DFT results

1. GaAs₂ (space group No. 205): LDA average volume per atom 19.7 Å^3/atom
2. NaICl2 (space group P63/mmc): PET-OMAD-S+D3(BJ) (machine-learned potential) (remark: without LO-TO splitting) highest phonon wavenumber at q = 0 (without LO–TO splitting) 298 cm^-1